First-principles data

Within PBEsol ΔSCF on r2SCAN geometries, aluminum at the gallium position adjacent to tin at the gallium position in hexagonal gallium(III) nitride (charge +1, atom: N with 1 Al at 1.91 Å, 2 Ga at 1.98 Å and 1 Sn at 2.05 Å, 1.9 Å from the defect) (remark: such values missed their lab check) is found to have a N 1s core-level shift relative to the perfect crystal of 0.63 eV.

An N atom (in C6H18N3Ti; bonded to 2 C and Ti) of the adsorbed product of the step O-H* + Ti(NMe2)4 → O-Ti(NMe2)3* + HNMe2 on hydroxylated (-111) face of monoclinic-phase ZrO2 bearing 4.5 bridging OH groups per square nanometer (θ = 0.75 nm⁻²) was studied in HSE06 ΔSCF on r2SCAN+rVV10 geometries (remark: not checked against measurements; the product may have lower forms), where its N 1s photoemission binding-energy shift ΔEb from the N site bonded to 2 C and Ti in an isolated TDMAT molecule equals -0.64 eV.

An N atom (bonded to 2 C and Ta; one of 3 alike) of intact adsorbed Ta(NMe2)5 on bare m-HfO2(-111) surface (θ = 0.76 nm⁻²) was studied in HSE06 ΔSCF on r2SCAN+rVV10 geometries (remark: not checked against measurements; partly dissociated, with a bond stretched by over 18%), where its N 1s BE shift, ref. N bonded to 2 C and Ta in gaseous Ta(NMe2)5, averaged over 5 such atoms equals 0.37 eV.

An N atom (in C6H18MoN3; bonded to 2 C and Mo; accepting an H bond from O; one of 3 alike) of the adsorbed product of the step O-H* + Mo(NMe2)4 → O-Mo(NMe2)3* + HNMe2 on SiO2(101) (α-cristobalite, single SiOH: 4.9 nm⁻²) (θ = 0.61 nm⁻²) was studied in r2SCAN ΔSCF on r2SCAN+rVV10 geometries (remark: not checked against measurements; the product may have lower forms), where its N 1s binding energy shift with respect to N bonded to 2 C and Mo in vapour-phase Mo(NMe2)4 equals 0.74 eV, its initial-state part of the N 1s shift (relative to N bonded to 2 C and Mo in gaseous Mo(NMe2)4) equals 1.23 eV and its final-state (screening) part of the N 1s shift (relative to N bonded to 2 C and Mo in gaseous Mo(NMe2)4) equals -0.49 eV.